Calculated properties

| Crystal | Symmetry | Method | Remark | Enthalpy of formation [eV atom⁻¹] |
|---|---|---|---|---|
| AuBi4 | P4/nbm | MACE-MPA-0 (machine-learned potential) | - | 0.03 |
| HfSn3O8 | P2 | optB88-vdW | doubtful: it includes the strain energy of another functional's geometry | -2.23 |
| Sc2Mn2N3Cl3 | P-6m2 | r2SCAN meta-GGA | doubtful: it includes the strain energy of another functional's geometry | -1.13 |
| B5AlP4As2 | Cm | r2SCAN meta-GGA | - | -0.24 |